DFT-PBEsol run on (001)-oriented Pd4As surface (space group P-42_1c), 8.5 Å thin film finished: calculated bandgap = 0.00 eV
DFT-PBEsol run on FrRhF6 (space group R-3) finished: calculated bandgap = 0.00 eV
HSE06+D3(BJ) run on TaSn2Se6 (space group C2/m) finished: calculated bandgap = 0.00 eV
HISS run on (100)-oriented ordered Ga0.6Al0.4P surface (space group Imm2), 3.9 Å thin film finished: calculated bandgap = 3.09 eV
HISS run on RuAsSe (space group P2_1/c) finished: calculated bandgap = 1.44 eV
hybrid DFT (HSE06) run on AlGa3P4S12Se4 (space group P1) finished: calculated bandgap = 3.15 eV
DFT-PBEsol run on (11-20)-oriented SrZn2 surface (space group P6/mmm), 11.1 Å thin film finished: calculated bandgap = 0.00 eV
hybrid DFT (HSE06) run on Zr2Ni2GeSb (space group I-42d) finished: calculated bandgap = 0.00 eV
hybrid DFT (HSE06) run on ordered Cd0.25Hg0.75S0.5Te0.5 (space group R3m) finished: calculated bandgap = 0.00 eV
hybrid DFT (HSE06) run on Y4AuCu2Zn (space group R-3m), (10-10) surface, 4.3 Å film finished: calculated bandgap = 0.00 eV
rev-vdW-DF2 run on (10-10)-oriented MgSn5 surface (space group P-62m), 14.8 Å thin film finished: calculated bandgap = 0.00 eV
hybrid DFT (HSE06) run on (10-10)-oriented Sr3RhIn3Sn2 surface (space group P-62m), 13.3 Å thin film finished: calculated bandgap = 0.00 eV
HISS+SOC run on BaMgBi2 (space group P4/nmm), (100) surface, 4.7 Å film finished: calculated bandgap = 0.35 eV
DFT-PBEsol run on (100)-oriented CdSnZn2Te4 surface (space group C2/m), 6.8 Å thin film finished: calculated bandgap = 0.00 eV
DFT (r2SCAN) run on (100)-oriented Rh4CoNi5 surface (space group C2/m), 12.8 Å thin film finished: calculated bandgap = 0.00 eV
HSE12s run on (100)-oriented V3P surface (space group I-4), 11.6 Å thin film finished: calculated bandgap = 0.00 eV
hybrid DFT (HSE06) run on MoMnAs, film, in (110) orientation,, thickness ≈ 8 Å, indices referred to the ordered cell, Ti substituted for the outermost Mn finished: calculated bandgap = 0.00 eV
rVV10 run on Nb2AgF12 (space group P-1) finished: calculated bandgap = 0.00 eV
HISS run on CsVMo2O8, film, in (10-10) orientation,, ~15 Å thick finished: calculated bandgap = 2.22 eV
SCAN run on (11-20)-oriented InGaAlAs3 surface (space group P3m1), 6.2 Å thin film finished: calculated bandgap = 0.63 eV
hybrid DFT (HSE06) run on (100)-oriented V3Mo3Al surface (space group P-1), 10.2 Å thin film finished: calculated bandgap = 0.00 eV
HSE06+D3(BJ) run on TaOBr2I (space group C2/m) finished: calculated bandgap = 2.37 eV
HSEsol run on (001)-oriented TaNb2W8 surface (space group C2/m), 13.7 Å thin film finished: calculated bandgap = 0.00 eV
vdW-DF3-opt2 run on YAu2 (space group I4/mmm) finished: calculated bandgap = 0.00 eV
DFT (r2SCAN) run on (10-10)-oriented BaTiBi3 surface (space group P6_3/mmc), 19.5 Å thin film finished: calculated bandgap = 0.00 eV
hybrid DFT (HSE06) run on BaMg2S3 (space group Immm) finished: calculated bandgap = 2.92 eV
DFT-PBEsol run on ScZrRuFe (space group F-43m) finished: calculated bandgap = 0.00 eV
HSE12 run on (11-20)-oriented RbCaCO3F surface (space group P-6m2), 10.2 Å thin film finished: calculated bandgap = 5.91 eV
hybrid DFT (HSE06) run on (100)-oriented ZrSbSe surface (space group Immm), 5.6 Å thin film finished: calculated bandgap = 0.00 eV
hybrid DFT (HSE06) run on (11-20)-oriented BaYPt2P2 surface (space group P-3m1), 6.2 Å thin film finished: calculated bandgap = 0.00 eV
hybrid DFT (HSE06) run on Mg2Cd2S3Se (space group Cm), (010) surface, 4.1 Å film finished: calculated bandgap = 3.74 eV
hybrid DFT (HSE06) run on (100)-oriented V5Al3 surface (space group I4/mmm), 5.5 Å thin film finished: calculated bandgap = 0.00 eV